{"compound": "MoBr₄* → MoBr₃* + Br* on Mo(110) precovered with 8.0 N/nm²", "system": "slab cell with a surface area of 1.12 nm²", "method": "RPBE//rev-vdW-DF2", "remark": "an adsorbed state may be short-lived; the saddle has no imaginary mode on a rigid slab; the layer rearranges into a higher form than its reference, and a lower one may exist", "reverse activation barrier from the separately adsorbed products [eV]": 0.79}
{"compound": "F–H bond scission in adsorbed HF on Ru(0001) with a F precoverage of 9.8 × 10^14 cm⁻²", "system": "slab cell with a surface area of 1.02 nm²", "method": "rev-vdW-DF2", "remark": "this method missed its lab check on clean surfaces' barriers; the barrier may be too high, as the path starts above the reactants' lowest state; the layer rearranges into a higher form than its reference, and a lower one may exist", "reverse activation barrier from the separately adsorbed products [eV]": 1.15, "Ea,app (from the gas-phase reactant) [eV]": 0.89}